{"formula": "pristine β-Si₃N₄(10-10)", "case": "C atom (in C5H7O2; bonded to H and 2 C) of reacted acetylacetone (enol) (split into C5H7O2 (on Si) and H (on N)), coverage 0.76 per nm²", "xc": "PBEsol ΔSCF on r²SCAN+rVV10 geometries", "remark": "not checked against measurements; other products may be lower; less sure, as electrons probably drifted into a level that the hole pulls down", "core-level C 1s binding-energy shift (relative to C bonded to H and 2 C in gaseous Hacac) [eV]": 0.29}
{"formula": "clean a-HfO₂ slab", "case": "C atom (in C5H7O2; bonded to O and 2 C; one of 2 alike) of reacted acetylacetone (enol) (split into C5H7O2 (on Hf) and H (on O)), coverage 0.84 per nm²", "xc": "PBEsol ΔSCF on r²SCAN+rVV10 geometries", "remark": "not checked against measurements; one small patch, and a learned potential made the glass; other products may be lower; less sure, as electrons probably drifted into a level that the hole pulls down", "core-level C 1s binding-energy shift (relative to C bonded to O and 2 C in gaseous Hacac, C-O 1.25 Å, C-C 1.43 to 1.50 Å) [eV]": 0.09}
{"formula": "bare Pt(111)", "case": "C atom (in C2H5Al; bonded to 2 H, C and Al) of reacted AlEt3 (split into C2H5Al (on Pt) and 2 × C2H5 (on Pt)), coverage 0.94 per nm²", "xc": "RPBE ΔSCF on r²SCAN+rVV10 geometries", "remark": "not checked against measurements; other products may be lower", "core-level C 1s binding-energy shift (relative to C bonded to 2 H, C and Al in gaseous AlEt3, after adding the adsorbate-free surface's work function) [eV]": -0.37}
{"formula": "4H-SiC", "sg": "P63mc", "case": "Al on Si's site next to B on Si's site, 4H polytype, charge 0, on the Si site with 4 C at 1.88 to 1.89 Å and the Si site with 4 C at 1.89 to 1.90 Å, atom: C with 1 B at 1.60 Å, 2 Si at 1.88 Å and 1 Al at 2.05 Å, 1.6 Å from the defect", "xc": "HSE06 ΔSCF on r²SCAN geometries", "remark": "such values missed their lab check", "core-level C 1s binding-energy shift (relative to the same site in the perfect crystal) [eV]": -0.40, "core-level C 1s binding-energy shift (relative to the mean over C's sites in the perfect crystal) [eV]": -0.43}